Simulation summary

crystal; case; functional; remark; excess stress per face along the cell's 7.11 Å edge (positive if tensile) [N/m]; excess stress per face perpendicular to the cell's 7.11 Å edge (positive if tensile) [N/m]; magnitude of the shear excess stress per face along the cell's 7.11 Å edge [N/m]
unsupported 5-cation-layer (111) slab cleaved from ferroelectric o-HfO2 (Pca21); top and bottom surfaces each losing 2 O per 45 Å² cell and gaining 2 F per O lost, polar direction c; r²SCAN+rVV10; "not checked against measurements; includes the effect of the field from its faces' net charge; it may have no barrier to the lower form; only metastable"; 0.82; 0.91; 0.18